Computed values

## Ge-Ge bond cleavage in Ge(GeH3)F2-GeH3 (a cluster model of germanium) by OH⁻ in aqueous solution, explicit solvation by 3 further H2O, 1 mol dm⁻³ etchant, by an associative mechanism
PBE0-D3(BJ)/SMD//B3LYP-D4 results
remark: this method missed its lab check; the change with temperature is unreliable; ωB97M-V's barriers for Ge and SiGe are far above those from measured etch rates
log10 of the per-bond transition state theory rate in s⁻¹ at 80 °C in 1 M etchant: -1.3

## cleavage of the Si–O bond in Si(OH)3-OH by aqueous HF, 1 further explicit water, etchant at 1 mol/L, associative path
ωB97M-V/C-PCM//B3LYP-D4 results
remark: this method missed its lab check; the change with temperature is unreliable
log10 of the per-bond transition state theory rate in s⁻¹ at 80 °C in 1 M etchant: -1.3

## the aqueous cleavage of the Si-N bond of Si(NH2)2(OH)-NHSiH3 (a cluster model of silicon nitride) by HF with acetic acid, 3 further explicit waters, etchant at 1 mol/L, its parts already together, associative path
r²SCAN-D4/SMD//B3LYP-D4 results
remark: this method missed its lab check; the change with temperature is unreliable; probably overstates the barrier, as another protonated group would leave first; a lower path may exist; ωB97M-V's Si-N barriers are far below those from measured etch rates
decadic logarithm of the Eyring–Polanyi rate per bond in s⁻¹ at 80 °C with the pre-formed etchant complex at 1 mol dm⁻³: 4.9

## cleavage of the Si-N bond in Si(NH2)3-NH2 (a Si3N4 model cluster) by aqueous F⁻, explicit solvation by 3 further H2O, 1 mol dm⁻³ etchant, by an associative mechanism
r²SCAN-D4/SMD//B3LYP-D4 results
remark: this method missed its lab check; the change with temperature is unreliable; ωB97M-V's Si-N barriers are far below those from measured etch rates
log10 of the per-bond transition state theory rate in s⁻¹ at 80 °C in 1 M etchant: 1.1

## aqueous reaction Zr(OH)3-NHZr(OH)3 + F⁻ (Zr–N cleavage, cluster model of an oxidized Zr nitride surface), 3 additional explicit waters, etchant concentration 1 mol/L, via initial coordination of the entering group to the metal
r²SCAN-D4/SMD//B3LYP-D4 results
remark: this method missed its lab check; the change with temperature is unreliable; the metal has fewer neighbors than in many solids, so may react far more easily than its film; the metal may hold too few waters; ωB97M-V's barriers on metals are below measured ones; forms with a further bridge, which can be much lower, were left out
log10 of the per-bond transition state theory rate in s⁻¹ at 80 °C in 1 M etchant: 5.2

## H3PO4-induced splitting of the Si–N bond in a water-solvated silicon nitride cluster (Si(OH)3-NHSiH3), explicit solvation by 3 further H2O, 1 mol dm⁻³ etchant, by an associative mechanism
ωB97M-V/C-PCM//B3LYP-D4 results
remark: this method missed its lab check; the change with temperature is unreliable; ωB97M-V's Si-N barriers are far below those from measured etch rates
log10 of the per-bond transition state theory rate in s⁻¹ at 80 °C in 1 M etchant: 5.1
log10 of the per-bond transition state theory rate in s⁻¹ at 160 °C in 1 M etchant: 4.4

## aqueous Ge(OH)F2-OGe(OH)3 + OH⁻ reaction (Ge–O cleavage, GeO2 cluster model), explicit solvation by 3 further H2O, 1 mol dm⁻³ etchant, by an associative mechanism
PBE0-D3(BJ)/SMD//B3LYP-D4 results
remark: this method missed its lab check; the change with temperature is unreliable
log10 of the per-bond transition state theory rate in s⁻¹ at 80 °C in 1 M etchant: 4.1

## Si–C bond hydrolysis of the low-k SiCOH model cluster SiF3-CH3 in liquid water, no further explicit waters, etchant at 1 mol/L, direct path with no adduct
DLPNO-CCSD(T)/CBS//B3LYP-D4 plus ωB97M-V/SMD solvation results
remark: this method missed its lab check; the change with temperature is unreliable
log10(k_Eyring/s⁻¹) per bond at 80 °C in pure water: -18.6
log10(k_Eyring/s⁻¹) per bond at 160 °C in pure water: -13.6

## aqueous Si(OSiH3)2(OH)-OH + HF2⁻ reaction (Si–O cleavage, SiO2 cluster model), explicit solvation by 3 further H2O, 1 mol dm⁻³ etchant, by an associative mechanism
r²SCAN-D4/SMD//B3LYP-D4 results
remark: this method missed its lab check; the change with temperature is unreliable
log10 of the per-bond transition state theory rate in s⁻¹ at 80 °C in 1 M etchant: 4.5

## aqueous Sn(OH)3-OSn(OH)3 + OH⁻ reaction (Sn–O cleavage, SnO2 cluster model), hydrolysis in 1 M etchant with 3 extra explicit solvent waters
PBE0-D3(BJ)/SMD//B3LYP-D4 results
remark: this method missed its lab check; the change with temperature is unreliable; the metal has fewer neighbors than in many solids, so may react far more easily than its film; the metal may hold too few waters; ωB97M-V's barriers on metals are below measured ones; forms with a further bridge, which can be much lower, were left out
log10 of the per-bond transition state theory rate in s⁻¹ at 80 °C in 1 M etchant: 6.9

## the aqueous cleavage of the Si-O bond of Si(OH)3-OSiH3 (a cluster model of SiO2) by F⁻, 2 further explicit waters, etchant at 1 mol/L, associative path
PBE0-D3(BJ)/SMD//B3LYP-D4 results
remark: this method missed its lab check; the change with temperature is unreliable
log10 of the per-bond transition state theory rate in s⁻¹ at 80 °C in 1 M etchant: 4.8

## rupture of the silicon–oxygen bond of the low-k organosilicate model compound Si(CH3)2(OH)-OH by H3PO4 in an aqueous medium, microsolvated by 3 additional H2O, c(etchant) = 1 mol/L, direct path without an adduct
r²SCAN-D4/SMD//B3LYP-D4 results
remark: this method missed its lab check; the change with temperature is unreliable
log10 of the per-bond transition state theory rate in s⁻¹ at 80 °C in 1 M etchant: -1.6
log10 of the per-bond transition state theory rate in s⁻¹ at 160 °C in 1 M etchant: -0.8